DFT results

Formula  Space group  Method  Result
VMnCo4Si2  R-3m  r2SCAN  minimum vanadium–cobalt bond distance d_min 2.41 Å; minimum cobalt–silicon bond distance d_min 2.42 Å; minimum manganese–cobalt bond distance d_min 2.44 Å
LaIClF  R3m  r2SCAN+rVV10  minimum lanthanum–fluorine bond distance d_min 2.44 Å; minimum chlorine–fluorine bond distance d_min 2.97 Å; minimum lanthanum–iodine bond distance d_min 3.33 Å
LuPt2B  P6_222  r2SCAN  minimum platinum–boron bond distance d_min 2.06 Å; minimum lutetium–boron bond distance d_min 2.94 Å
Ba5Te4Se  Immm  r2SCAN+rVV10  minimum barium–selenium bond distance d_min 3.35 Å; minimum barium–tellurium bond distance d_min 3.46 Å
CuMnS2  I-42d  r2SCAN  minimum copper–sulfur bond distance d_min 2.27 Å; minimum manganese–sulfur bond distance d_min 2.34 Å
Y5Rh4Pt  P4/mmm  r2SCAN  minimum yttrium–rhodium bond distance d_min 2.96 Å; minimum yttrium–platinum bond distance d_min 2.99 Å
Mg3Ni2Sn2  R-3m  r2SCAN  minimum nickel–tin bond distance d_min 2.58 Å; minimum magnesium–nickel bond distance d_min 2.71 Å; Mg–Mg nearest-neighbor distance 2.91 Å
La8AgAu2  C2/m  r2SCAN  minimum lanthanum–gold bond distance d_min 2.97 Å; minimum lanthanum–silver bond distance d_min 3.20 Å